Task: estimate the DD-r²SCAN result for a carbon–hydrogen defect pair (C_O–H_i) in monoclinic HfO2 (P21/c, No. 14) (O site type: 3 × Hf at mean 2.08 Å, spin polarization 0 μB at q = +1 and 1 μB at q = 0) (remark: it has rearranged away from the named sites; one charge is never the lowest (negative U)).
Answer: mass-weighted displacement ΔQ between the charge states (+1/0) 5.79 amu^½ Å and largest displacement of an atom between the charge states (+1/0) 0.78 Å

Q: What does r2SCAN give for a gold interstitial defect in β-Si3N4 (net magnetization 1 μB (q = 0), 0 μB (q = -1))?
A: The mass-weighted displacement ΔQ between the charge states (0/-1) is 1.28 amu^½ Å and the largest displacement of an atom between the charge states (0/-1) is 0.11 Å.

Q: What does DD-r²SCAN give for a manganese atom occupying a gallium lattice site in wurtzite GaN (net magnetization 3 μB (q = +1), 4 μB (q = 0))?
A: The mass-weighted displacement ΔQ between the charge states (+1/0) is 1.30 amu^½ Å and the largest displacement of an atom between the charge states (+1/0) is 0.13 Å.

Task: estimate the HSE06 result for a nickel atom occupying a silicon lattice site in 4H-SiC (P63mc, No. 186) (at the h site of Si, total magnetic moment 1 μ_B for q = +1 and 2 μ_B for q = 0).
Answer: mass-weighted displacement ΔQ between the charge states (+1/0) 0.75 amu^½ Å and largest displacement of an atom between the charge states (+1/0) 0.06 Å

Q: What does DD-r²SCAN give for a rhodium interstitial defect in diamond cubic Si (net magnetization 1 μB (q = 0), 0 μB (q = -1))?
A: The mass-weighted displacement ΔQ between the charge states (0/-1) is 4.16 amu^½ Å and the largest displacement of an atom between the charge states (0/-1) is 0.39 Å.

Task: estimate the DD-r²SCAN result for a silicon vacancy in α-quartz SiO2 (P3221, No. 154) (total spin moment of 0 μB in the 0 charge state and 1 μB in the -1 charge state, with a metastable structure in the 0 charge state) (remark: may be a broken-symmetry spin state; one charge is never the lowest (negative U)).
Answer: mass-weighted displacement ΔQ between the charge states (0/-1) 12.68 amu^½ Å and largest displacement of an atom between the charge states (0/-1) 0.76 Å